Simulation summary

## Nb5W4Mo(101) slab (space group P4/mmm, no. 123), t_film = 9.4 Å
HSE results
remark: doubtful: it includes the strain energy of another functional's geometry
surface energy: 3.47 J/m2

## W5Ag2(100) slab (space group C2/m, no. 12), t_film = 9.2 Å
PET-OMAD-S (machine-learned potential) results
surface energy: 1.66 J/m2

## CaLaNiCu(110) slab (space group Amm2, no. 38), t_film = 4.3 Å
optPBE-vdW results
remark: doubtful: it includes the strain energy of another functional's geometry
surface energy: 0.91 J/m2

## YAgCu(110) slab (space group I4mm, no. 107), t_film = 7.5 Å
PET-OMAD-S (machine-learned potential) results
surface energy: 0.98 J/m2

## Cs4BeP2(11-20) slab (space group R-3m, no. 166), t_film = 12.0 Å
r2SCAN+SOC results
remark: doubtful: it includes the strain energy of another functional's geometry
surface energy: 0.26 J/m2

## bct Sn (space group I4/mmm), (101) surface, 15.4 Å film
PET-MAD-S 1.6 (machine-learned potential) results
surface energy: 0.36 J/m2
experiment: Sn (I41/amd): mean surface energy = 0.685 J/m² (in Sn vapour, wire stretching)

## BaMg2Au (space group R3m), (11-20) surface, 4.8 Å film
PET-OMAD-S (machine-learned potential) results
surface energy: 0.49 J/m2

## Sc2SbBi(010) slab (space group Pbcm, no. 57), t_film = 3.6 Å
HSE results
remark: doubtful: it includes the strain energy of another functional's geometry
surface energy: 0.73 J/m2

## Cd2HgTe3 (space group Imm2), (010) surface, 13.8 Å film
SevenNet-l3i5 (machine-learned potential) results
surface energy: 0.16 J/m2

## ε-In2S3(11-20) slab, t_film = 13.1 Å
DFT-LDA results
remark: doubtful: it includes the strain energy of another functional's geometry
surface energy: 0.67 J/m2

## Sc5Bi(010) slab (space group Cmmm, no. 65), t_film = 20.9 Å
HISS results
remark: doubtful: it includes the strain energy of another functional's geometry
surface energy: 1.49 J/m2

## Ru2ZnO6(100) slab (space group P4_2/mnm, no. 136), t_film = 9.1 Å
GGA-PBEsol results
surface energy: 1.15 J/m2